LAK on r2SCAN geometries predicts that an O atom (bonded to 2 In and 1 Zn; 3.70 Å from the defect) at an O vacancy holding one H (charge +1; as H on metal; the missing O was bonded to 3 In; nearest metals In at 2.0 Å, In at 2.1 Å, In at 2.3 Å, Zn at 3.1 Å and In at 3.1 Å) in amorphous-phase InGaZnO4 (remark: such values missed their lab check; a learned potential made the glass) has a quadrupole coupling C_Q of ¹⁷O of 2.86 MHz.